Crystal & Case & Functional & Remark & Result \\
\hline
Ge(100)-(2×1):H with one H bonded to each Ge of every dimer & band of the N-C stretch of CH2 bonded to C and N (mixed with the N-C stretch of CH3 bonded to N; skeletal bend at Hf bonded to Ge and three N; one mode per cell) at the reacting site after the step Ge-H* + Hf(NEtMe)4 → Ge-Hf(NEtMe)3* + HNEtMe, 1.3 nm² surface cell & r2SCAN+rVV10 & the product may have lower forms & average length of the stretching bonds 1.454 Å; longitudinal Cartesian force constant between the bonded atoms 19.2 eV/Å²; relative weight of the specified vibration in the band 25 % \\
wz-GaN with a cation-site Sc concentration of 4.17% & zero pressure, one Ga$_{46}$Sc$_{2}$N$_{48}$ SQS & HSE06 & this method missed its lab check & theoretical bandgap (counting any defect levels) 3.32 eV \\
amorphous SiO$_{2}$ with 4.1×10¹⁴ OH/cm² & reaction O-H* + Ru(PhEt)(Et-chd) → O-Ru(Et-chd)(PhEt·H)* (Ru(PhEt)(Et-chd) = (1-ethyl-1,4-cyclohexadiene)(ethylbenzene)ruthenium), A = 1.45 nm², P = 10 Pa & transition-state theory on r2SCAN+rVV10 & this method missed its lab check on sticking probabilities; a lower path may exist; an approximate top, which may be no true saddle; one patch of a glass that a learned potential made; the adsorbed and transition states count from slightly different forms of the surface; the slab has a lower form; with estimated vibrations & log10 of the attempt frequency for reaction from the adsorbed state in s⁻¹ at 250 °C 12.7; log10(k/s⁻¹) from the adsorbed state at 250 °C 0.5 \\
polar orthorhombic (Pca21) ZrO2 with N on 6.25% of the anion sites and compensating vacancies on 3.12% of the O sites & stress-free, Zr32O58N4 cell, single domain, axis 1 the long one and 3 along the polarization as counted from fluorite & PBEsol & not checked against measurements; the polar phase is strongly distorted; a more distorted form of the stress-free polar phase is lower & 33 component of the piezoelectric stress tensor e -0.37 C/m²; 31 component of the piezoelectric stress tensor e -0.37 C/m²; 32 component of the piezoelectric stress tensor e -0.84 C/m²; 15 component of the piezoelectric stress tensor e 0.10 C/m²; 24 component of the piezoelectric stress tensor e 1.07 C/m² \\